With DFT (PBEsol), we obtain for orthorhombic IrCu3 (#25) (at the lattice parameters of IrCo3) a calculated E_gap of 0.00 eV.
Calculations on Ca2TiMnO6 (Fm-3m) with hybrid DFT (HSE06) (remark: not the ground state) yield a calculated E_gap of 2.75 eV.
With r2SCAN+rVV10, we obtain for tetragonal lead zirconate titanate 50/50 (Pb2ZrTiO6) (#123) (pressure: 12 GPa) a calculated E_gap of 1.98 eV.
With DFT-LDA, we obtain for Sn2CdZnO4 (P4/mmm) a calculated E_gap of 0.00 eV.
Calculations on B3 hafnium mononitride ((001) plane strained biaxially by -1.2%) with DFT (PBE) yield a calculated E_gap of 0.00 eV. In experiments on unstrained HfN (Fm-3m), the band gap is 0 eV (a metal, no gap).
With DFT (r2SCAN), we obtain for monoclinic WMo3Te8 (#6) ((001) plane strained biaxially by +3%) a calculated E_gap of 0.00 eV.
With DFT-LDA, we obtain for trigonal Ge2Pb3C3Sn2 (#156) a calculated E_gap of 0.00 eV.
With DFT (PBEsol), we obtain for monoclinic TiSn2Si3O12 (#3) (under biaxial strain of +2% in the (100) plane, other dimensions fixed) a calculated E_gap of 3.40 eV.
With DFT-LDA, we obtain for tetragonal PrFe2GaSb (#107) (remark: doubtful; 4f levels left out) a calculated E_gap of 0.00 eV.
Calculations on monoclinic YInGa4Al2N8 (#6) (uniaxial strain ε = +1.2% along [100]) with PBE0@PBE yield a calculated E_gap of 3.25 eV.
Calculations on an ultrathin sheet of WMoS4 with PBE0@PBE yield a calculated E_gap of 3.09 eV.
With PBEsol+U, we obtain for Sr2WMoO6 (Fm-3m) a calculated E_gap of 0.00 eV.
With B3PW91, we obtain for zinc blende cadmium(II) sulfide (#216) ((110) plane strained biaxially by -1.5%) a calculated E_gap of 2.32 eV. Experimentally, unstrained CdS (zincblende, F-43m) has a band gap of 2.4 eV (300 K, direct).
Calculations on cubic Rb2AgCrF6 (#225) with DFT-LDA yield a calculated E_gap of 1.26 eV.
With DFT (PBE), we obtain for tetragonal rutile stannic oxide a calculated E_gap of 0.67 eV. As measured, it has a band gap of 3.5 eV (approximate).
Calculations on hexagonal CaCdPb (#189) with DFT (r2SCAN) yield a calculated E_gap of 0.00 eV.
Calculations on chalcopyrite magnesium silicon diphosphide ((001) plane strained biaxially by +3%) with GW (G₀W₀@PBE) yield a calculated E_gap of 1.78 eV. Experimentally, unstrained MgSiP2 (chalcopyrite, I-42d) has a band gap of 2.03 eV (298 K, pseudodirect, E perpendicular to c, photoconductivity).
With PBE0@PBE, we obtain for monoclinic Pb6OS5 (#12) a calculated E_gap of 1.20 eV.
With HSE06@PBE, we obtain for orthorhombic CaZnAsI (#25) a calculated E_gap of 1.76 eV.
With DFT-LDA, we obtain for hexagonal B4N3As (#187) (at the lattice parameters of B4N3P) (remark: doubtful: the gap is so narrow that the bands may be crossed or inverted) a calculated E_gap of 0.11 eV.
Calculations on tetragonal LaYGa2O6 (#123) with DFT-LDA yield a calculated E_gap of 3.00 eV.
With GW (G₀W₀@PBE), we obtain for CdZnS2 (P-4m2) (-4.5% uniaxial strain along [100]) a calculated E_gap of 2.04 eV.
Calculations on trigonal W2SeTe3 (#156) with LAK yield a calculated E_gap of 0.84 eV.
With DFT (PBE), we obtain for monoclinic InGaAl2Se6 (#8) ((001) plane strained biaxially by +1.2%) a calculated E_gap of 1.32 eV.
Calculations on orthorhombic CoNiGeSi (#31) (at the lattice parameters of NiPtGeSi) with revPBE yield a calculated E_gap of 0.00 eV.
With hybrid DFT (HSE06), we obtain for cubic boron monophosphide (BP) (#216) (at the lattice parameters of BAs) a calculated E_gap of 2.26 eV. In experiments on unstrained BP (F-43m), the band gap is 2.0 eV (298 K).
Calculations on Al6N5P (Cm) with DFT (PBEsol) yield a calculated E_gap of 0.61 eV.
Calculations on tetragonal TiWRuCo (#99) with DFT (PBEsol) yield a calculated E_gap of 0.00 eV.
With revPBE, we obtain for a sheet of BiAsSeTe2 a calculated E_gap of 0.73 eV.
With DFT (PBEsol), we obtain for FeAsS (P21/c) (-2% biaxial strain in the (100) plane) (remark: doubtful: the k-points may have missed a band edge, or a crossing of bands) a calculated E_gap of 0.78 eV. When unstrained FeAsS (P21/c) is measured, the band gap is 0.78 eV.
Calculations on FeOCl-type titanium nitride bromide ((001) plane strained biaxially by -1.5%) with HSEsol yield a calculated E_gap of 1.57 eV.
With LDA+SOC, we obtain for WC-type NbN (P-6m2) (-1% uniaxial strain along [0001]) a calculated E_gap of 0.00 eV. When unstrained NbN (δ, cubic, Fm-3m) is measured, the band gap is 0 eV (a metal, no gap).